r²SCAN run on Ta3Ti2CN4 (P-6m2), on the lattice of Ta3V2CN4 finished: average nearest-neighbor distance ⟨dNN⟩ = 2.157 Å, mean Ti-site bond distance (CN = 6) = 2.159 Å
r²SCAN run on bcc niobium, uniaxial [001] strain of -0.75% finished: ρ0λ within the basal plane = 3.979 10⁻¹⁶ Ω m², c-axis resistivity–mean free path product = 3.925 10⁻¹⁶ Ω m², strain-induced change in total energy = 0.539 meV per atom, σ (uniaxial, tension positive) = -1.184 GPa
SevenNet-l3i5 (machine-learned potential) run on Ca2Mg3Au (R-3m, No. 166) finished: elastic constant C44 = 13.64 GPa, Poisson's ratio (Voigt–Reuss–Hill average) = 0.338, aggregate compressional wave velocity VP = 3.780 km/s, transverse acoustic velocity vT in polycrystalline form = 1.868 km/s, θD from the mean sound velocity = 212.4 K
SevenNet-0 (machine-learned potential) run on MgHfNi2 (Fm-3m, No. 225) finished: aggregate compressional wave velocity VP = 4.502 km/s, transverse acoustic velocity vT in polycrystalline form = 1.773 km/s, θD from the mean sound velocity = 243.2 K